{"compound": "LuLaC2", "space_group": "R-3m", "system": "on the lattice of LuLaO2", "method": "DFT-r2SCAN", "mean distance to the nearest neighbour [Å]": 2.414, "mean distance from the C site to its 3 nearest neighbours [Å]": 2.351}
{"compound": "Sc4P3Se", "space_group": "No. 221", "system": "at the lattice parameters of Sc4As3Se", "method": "DFT-r2SCAN", "mean distance to the nearest neighbour [Å]": 2.737, "mean distance from the P site to its 6 nearest neighbours [Å]": 2.737}
{"compound": "scheelite CaWO4", "system": "+2.25% shear deformation between [110] and [001]", "method": "DFT-HSE06", "mean distance to the nearest neighbour [Å]": 1.888, "shortest distance from W to its first shell of neighbours [Å]": 1.778, "longest distance from W to its first shell of neighbours [Å]": 1.782}
{"compound": "In2AlP2Sb", "space_group": "No. 8", "system": "at the lattice parameters of In2AlP2As", "method": "DFT-r2SCAN", "mean distance to the nearest neighbour [Å]": 2.432, "mean distance from the Sb site to its 4 nearest neighbours [Å]": 2.689}
{"compound": "SrSnO3", "space_group": "No. 74", "system": "+6.75% shear deformation between [001] and [100]", "method": "DFT-r2SCAN", "mean distance to the nearest neighbour [Å]": 2.151, "shortest distance from Sr to its first shell of neighbours [Å]": 2.568, "longest distance from Sr to its first shell of neighbours [Å]": 2.749}
{"compound": "RbIF2", "space_group": "P63/mmc", "system": "on the lattice of CsIF2", "method": "DFT-HSE06", "mean distance to the nearest neighbour [Å]": 2.344, "mean distance from the Rb site to its 6 nearest neighbours [Å]": 3.074}
{"compound": "InB2As3", "space_group": "No. 44", "system": "at the lattice parameters of GaB2As3", "method": "DFT-r2SCAN", "mean distance to the nearest neighbour [Å]": 2.118, "mean distance from the In site to its 4 nearest neighbours [Å]": 2.515}
{"compound": "AlBN2", "space_group": "No. 26", "system": "(001) biaxial strain, ε∥ = +1%, ε⊥ = 0", "method": "DFT-r2SCAN", "mean distance to the nearest neighbour [Å]": 1.670, "shortest distance from B to its first shell of neighbours [Å]": 1.564, "longest distance from B to its first shell of neighbours [Å]": 1.704}
{"compound": "YAgF4", "space_group": "No. 123", "system": "at the lattice parameters of LaAgF4", "method": "DFT-HSE06", "mean distance to the nearest neighbour [Å]": 2.427, "mean distance from the Y site to its 8 nearest neighbours [Å]": 2.380}
{"compound": "WMo2O8", "space_group": "No. 164", "system": "(0001) biaxial strain, ε∥ = +3%, ε⊥ = 0", "method": "r²SCAN+rVV10", "mean distance to the nearest neighbour [Å]": 1.796, "shortest distance from O to its first shell of neighbours [Å]": 1.704, "longest distance from O to its first shell of neighbours [Å]": 1.948}
{"compound": "Ba2SrSb2", "space_group": "No. 164", "system": "at the lattice parameters of Ba2SrBi2", "method": "DFT-r2SCAN", "mean distance to the nearest neighbour [Å]": 3.526, "mean distance from the Sb site to its 8 nearest neighbours [Å]": 3.643}
{"compound": "BiGaF6", "space_group": "No. 148", "method": "DFT-PBEsol", "mean distance to the nearest neighbour [Å]": 1.947, "lattice constant c [Å]": 14.43, "mean distance from the Ga site to its 6 nearest neighbours [Å]": 1.901}
{"compound": "Sn2Ge7Si3", "space_group": "No. 156", "system": "+3% shear deformation between [1-100] and [11-20]", "method": "DFT-r2SCAN", "mean distance to the nearest neighbour [Å]": 2.451, "shortest distance from Si to its first shell of neighbours [Å]": 2.362, "longest distance from Si to its first shell of neighbours [Å]": 2.546}
{"compound": "B4PAsSb2", "space_group": "No. 38", "system": "(010) biaxial strain, ε∥ = +1.5%, ε⊥ = 0", "method": "DFT-r2SCAN", "mean distance to the nearest neighbour [Å]": 2.108, "shortest distance from Sb to its first shell of neighbours [Å]": 2.223, "longest distance from Sb to its first shell of neighbours [Å]": 2.270}
{"compound": "MgAg2TiSe4", "space_group": "No. 82", "system": "+2.25% shear deformation between [110] and [001]", "method": "DFT-PBEsol", "mean distance to the nearest neighbour [Å]": 2.468, "shortest distance from Ti to its first shell of neighbours [Å]": 2.392, "longest distance from Ti to its first shell of neighbours [Å]": 2.397}
{"compound": "NaScS2", "space_group": "No. 160", "system": "at the lattice parameters of NaAlS2", "method": "DFT-r2SCAN", "mean distance to the nearest neighbour [Å]": 2.573, "mean distance from the Sc site to its 6 nearest neighbours [Å]": 2.524}
{"compound": "TiMo3S6Te2", "space_group": "No. 156", "system": "at the lattice parameters of ZrMo3S6Te2", "method": "rVV10", "mean distance to the nearest neighbour [Å]": 2.518, "mean distance from the Ti site to its 6 nearest neighbours [Å]": 2.476}
{"compound": "CdInPS", "space_group": "No. 160", "system": "under uniaxial strain of +2.4% in the [0001] direction, other dimensions fixed", "method": "DFT-r2SCAN", "mean distance to the nearest neighbour [Å]": 2.559, "shortest distance from P to its first shell of neighbours [Å]": 2.546, "longest distance from P to its first shell of neighbours [Å]": 2.574}
{"compound": "cubic GeSe", "method": "rVV10", "remark": "doubtful", "mean distance to the nearest neighbour [Å]": 2.870, "lattice constant a [Å]": 5.740, "mean distance from the Se site to its 6 nearest neighbours [Å]": 2.870, "experimental value": "a = 5.73 Å (high-temperature cubic B1)"}
{"compound": "ordered Ge0.75Si0.25", "space_group": "No. 160", "system": "(0001) biaxial strain, ε∥ = +2%, ε⊥ = 0", "method": "DFT-r2SCAN", "mean distance to the nearest neighbour [Å]": 2.439, "shortest distance from Si to its first shell of neighbours [Å]": 2.412, "longest distance from Si to its first shell of neighbours [Å]": 2.457}
{"compound": "V2Ta", "space_group": "No. 164", "system": "at the lattice parameters of V2W", "method": "DFT-r2SCAN", "mean distance to the nearest neighbour [Å]": 2.603, "mean distance from the Ta site to its 8 nearest neighbours [Å]": 2.652}
{"compound": "ordered Ga0.5Al0.5P", "space_group": "No. 115", "system": "(110) biaxial strain, ε∥ = -2.4%, ε⊥ = 0", "method": "DFT-r2SCAN", "mean distance to the nearest neighbour [Å]": 2.326, "shortest distance from Ga to its first shell of neighbours [Å]": 2.324, "longest distance from Ga to its first shell of neighbours [Å]": 2.328}
{"compound": "ordered Ba0.25Sr0.5Ca0.25O", "space_group": "No. 65", "system": "(001) biaxial strain, ε∥ = -2.4%, ε⊥ = 0", "method": "DFT-r2SCAN", "mean distance to the nearest neighbour [Å]": 2.477, "shortest distance from Ba to its first shell of neighbours [Å]": 2.637, "longest distance from Ba to its first shell of neighbours [Å]": 2.657}
{"compound": "Hf3Rh", "space_group": "No. 225", "system": "at the lattice parameters of Nb3Rh", "method": "DFT-r2SCAN", "mean distance to the nearest neighbour [Å]": 2.790, "mean distance from the Hf site to its 8 nearest neighbours [Å]": 2.790}
{"compound": "ordered In0.2Ga0.8P0.8Sb0.2", "space_group": "No. 160", "system": "+2.25% shear deformation between [11-20] and [1-100]", "method": "DFT-r2SCAN", "mean distance to the nearest neighbour [Å]": 2.391, "shortest distance from Ga to its first shell of neighbours [Å]": 2.347, "longest distance from Ga to its first shell of neighbours [Å]": 2.551}
{"compound": "TaW2MoCo2", "space_group": "No. 42", "system": "at the lattice parameters of TaNb2MoCo2", "method": "DFT-r2SCAN", "mean distance to the nearest neighbour [Å]": 2.541, "mean distance from the W site to its 15 nearest neighbours [Å]": 2.948}
{"compound": "ScCu4Au", "space_group": "No. 216", "system": "at the lattice parameters of ScNi4Au", "method": "DFT-r2SCAN", "mean distance to the nearest neighbour [Å]": 2.522, "mean distance from the Cu site to its 6 nearest neighbours [Å]": 2.388}
{"compound": "ZnYScSSe3", "space_group": "No. 1", "system": "at the lattice parameters of ZnScInSSe3", "method": "DFT-r2SCAN", "mean distance to the nearest neighbour [Å]": 2.440, "mean distance from the Y site to its 4 nearest neighbours [Å]": 2.675}
{"compound": "ordered Mg0.5Hg0.5Se0.75Te0.25", "space_group": "No. 160", "system": "at the lattice parameters of Cd2Hg2Se3Te", "method": "DFT-r2SCAN", "mean distance to the nearest neighbour [Å]": 2.663, "mean distance from the Mg site to its 4 nearest neighbours [Å]": 2.689}
{"compound": "La3AlS", "space_group": "No. 221", "system": "at the lattice parameters of La3ScS", "method": "DFT-r2SCAN", "mean distance to the nearest neighbour [Å]": 3.019, "mean distance from the Al site to its 12 nearest neighbours [Å]": 3.942}
{"compound": "Na2GeTeO6", "space_group": "No. 148", "system": "at the lattice parameters of Na2TiTeO6", "method": "DFT-HSE06", "mean distance to the nearest neighbour [Å]": 2.007, "mean distance from the Ge site to its 6 nearest neighbours [Å]": 1.926}
{"compound": "In2Al2PBi3", "space_group": "P3m1", "system": "on the lattice of In2Al2PSb3", "method": "DFT-r2SCAN", "mean distance to the nearest neighbour [Å]": 2.603, "mean distance from the Bi site to its 4 nearest neighbours [Å]": 2.737}